First-principles data

1. FePt2Be (I4/mmm): r²SCAN formation enthalpy -0.46 eV atom⁻¹
2. MnFe4Ga (P-1): r²SCAN formation enthalpy -0.05 eV atom⁻¹
3. inverse perovskite Ti3AlN: r²SCAN formation enthalpy -1.03 eV atom⁻¹
4. TiVO3 (R3c): r²SCAN formation enthalpy -2.98 eV atom⁻¹
5. HfSbTe (Immm): r2SCAN+rVV10 formation enthalpy -0.76 eV atom⁻¹
6. BaAg2As2 (I4/mmm): r²SCAN formation enthalpy -0.58 eV atom⁻¹
7. barium antimonate (P-31m): r²SCAN formation enthalpy -2.08 eV atom⁻¹
8. LiLa(CN2)2 (P21/m): r²SCAN formation enthalpy -0.88 eV atom⁻¹